First-principles data

Formula, Symmetry, Case, Method, Result
NaGdSe₂, R3̄m, "sulfur replacing selenium, 25% S", PBE0-1/3, theoretical largest energy gap near the Fermi level 3.522 eV; theoretical gap between the highest occupied and lowest unoccupied levels 3.522 eV; total spin moment per cell 14 μ_B; largest atomic spin magnetic moment 7.037 μ_B
TaSn, P2₁3, -, rMS-RPBEl, theoretical bandgap 0.0 eV